Crystal & Space group & Case & Method & Size of cubic forces relative to harmonic forces in per cent for classical thermal motion & Γ_4ph as a percentage of Γ_total for heat-carrying phonons & Wave-like tunneling share of κ_L in percent \\
\hline
TiFeRuSn & F-43m, no. 216 & calculated at 300 K & DFT-r2SCAN & 13 & 4 & 1 \\
Ce3Cu3Sb4 & I-43d, no. 220 & calculated at 600 K & DFT-r2SCAN & 24 & 10 & 20 \\
Al2O3 & C2/m, no. 12 & calculated at 300 K & DFT-r2SCAN & 12 & 13 & 5 \\
In2CrF6 & P-1 & at 300 K & r²SCAN+U & 22 & 20 & 21 \\
graphite (C) & P6_3/mmc, no. 194 & calculated at 600 K & r²SCAN+rVV10 & 11 & 7 & 0.00 \\
Y7ScO12 & C2/c, no. 15 & calculated at 300 K & DFT-r2SCAN & 14 & 2 & 7 \\
AgCu2MnS4 & I-42m, no. 121 & calculated at 300 K & DFT-r2SCAN & 28 & 21 & 8 \\
Ba2Ta15O32 & R-3, no. 148 & calculated at 600 K & DFT-r2SCAN & 21 & 11 & 40 \\
NiSnO3 & R-3, no. 148 & calculated at 600 K & r²SCAN+U & 20 & 8 & 7 \\
AlOCl & Pca2_1, no. 29 & calculated at 600 K & r²SCAN+rVV10 & 22 & 28 & 11 \\
GdZnPO & R-3m, no. 166 & calculated at 300 K & DFT-r2SCAN & 17 & 7 & 2 \\
KLaP2S6 & P21/c & at 300 K & DFT-r2SCAN & 17 & 7 & 15 \\
CuNi2(PO4)2 & P2_1/c, no. 14 & calculated at 600 K & r²SCAN+U & 19 & 11 & 11 \\
Ag2MgGeS4 & I-4, no. 82 & calculated at 300 K & DFT-r2SCAN & 22 & 31 & 22 \\
K2MgSnTe4 & I-42m, no. 121 & calculated at 300 K & r²SCAN+rVV10 & 22 & 11 & 5 \\
MgCdSe2 & Cm, no. 8 & calculated at 300 K & r²SCAN+rVV10 & 23 & 19 & 2 \\